With PET-OMat-S (machine-learned potential), we obtain for CsKIn2O2 (Cm) (+3.6% shear strain between [001] and [010]) (remark: without LO-TO splitting) an ω_max(Γ) of 362 cm^-1.
Calculations on Cd2AgSn (F-43m) with DFT (LDA) (remark: without LO-TO splitting) yield an ω_max(Γ) of 99 cm^-1.
With PET-MAD-S 1.6 (machine-learned potential), we obtain for monoclinic PbS₃Se₂Zn₄ (C2/m) (remark: without LO-TO splitting) an ω_max(Γ) of 315 cm^-1.
Calculations on tetragonal Cd₄Sr (I4/mmm) with PET-MAD-S 1.6 (machine-learned potential) (remark: doubtful: it relaxed to a cell whose proportions differ from the given one's by over 8%; without LO-TO splitting) yield an ω_max(Γ) of 147 cm^-1.
With PET-OMAD-S (machine-learned potential), we obtain for cubic H₆LaNaRu (F-43m) (remark: without LO-TO splitting) an ω_max(Γ) of 1785 cm^-1.
Calculations on tetragonal Mg₂Pt₃Sc (P4/mmm) with SG4 (remark: without LO-TO splitting) yield an ω_max(Γ) of 354 cm^-1.
With DFT-HSE06, we obtain for ZnScS2 (R-3m) (remark: without LO-TO splitting) an ω_max(Γ) of 318 cm^-1.
Calculations on monoclinic BiInNa₂Te₄ (P2/m) with DFT-PBEsol (remark: without LO-TO splitting) yield an ω_max(Γ) of 156 cm^-1.
With DFT-r2SCAN, we obtain for trigonal As₃Ga₂In₂P (P3m1) (at 6 GPa) (remark: without LO-TO splitting) an ω_max(Γ) of 358 cm^-1.
Calculations on monoclinic Au₃BiTe₄ (C2/m) (constrained to the Ag₃BiTe₄ lattice) with PET-OMAD-S (machine-learned potential) (remark: without LO-TO splitting) yield an ω_max(Γ) of 161 cm^-1.
Calculations on cubic AlMgPtRu (F-43m) with DFT-PBEsol (remark: without LO-TO splitting) yield an ω_max(Γ) of 348 cm^-1.
With DFT-PBEsol, we obtain for tetragonal Al₄BaZn₃ (P4/mmm) (remark: without LO-TO splitting) an ω_max(Γ) of 280 cm^-1.